First-principles data

Calculations on the recoil ejection of Si(OH)2 from the surface of α-quartz SiO2(0001) with 9.7 geminal silanols per nm² (single trajectory, recoil energy 17.04 eV, whole Si(OH)₂ group kicked along the outward surface normal, 2 Si–O bonds to the surface, group's Si atom 1.00 Å below the topmost atom, 1.44 nm² cell, 0 K) with r2SCAN molecular dynamics (remark: may be off, as the trajectory didn't conserve energy well) yield a rise of the Si(OH)2 (at 7.45 fs) of 0.530 Å, a rise of the Si(OH)2 (at 16.48 fs) of 1.07 Å, a rise of the Si(OH)2 (at 26.6 fs) of 1.54 Å, a rise of the Si(OH)2 (at 42.45 fs) of 2.01 Å, a rise of the Si(OH)2 (at 72.28 fs) of 2.51 Å and a rise of the Si(OH)2 (at 119.58 fs) of 3.01 Å.